SiO2 [P6222, hexagonal], +1.5% uniaxial strain along [1-100] by r2SCAN -> lattice constant a 5.117 Å, lattice constant c 5.501 Å, density 2.420 g/cm³, mean distance to the nearest neighbour 1.610 Å, shortest distance from O to its first shell of neighbours 1.608 Å, longest distance from O to its first shell of neighbours 1.612 Å; vs experimental value: unstrained SiO2 (β-quartz, P6222): a = 5.01, c = 5.47 Å (high-temperature phase), density 2.533 g/cm³
rutile VO2, spins ferromagnetic by WC -> energy of formation -2.55 eV/atom; vs experimental value: VO2 (tetragonal, P42/mnm): formation enthalpy -713 kJ/mol
Ti3MoSi3Ge [Pm] by PET-MAD-S 1.6 (machine-learned potential) -> volume 15.1 Å³/atom
RbAgI2 [P-3m1], at 2 GPa by PBEsol -> lattice constant a 4.398 Å, lattice constant c 7.878 Å, density 5.627 g/cm³, mean distance to the nearest neighbour 3.106 Å, shortest distance from Rb to its first shell of neighbours 3.475 Å, longest distance from Rb to its first shell of neighbours 3.939 Å
InTaCl8 [P2, monoclinic] by r2SCAN+rVV10 (remark: doubtful) -> mean electron mass 2.29 m_e
Cs5Fe2MnO6 [I-42d, tetragonal] by PBE+U -> volume 23.7 Å³/atom
ordered Hf0.75Zr0.25O2 [Amm2, orthorhombic] by PBE0 -> theoretical band gap 6.78 eV
WVS2Se2 [P3m1], +2.4% biaxial strain in the (0001) plane by LDA -> net moment 0.08 μB/atom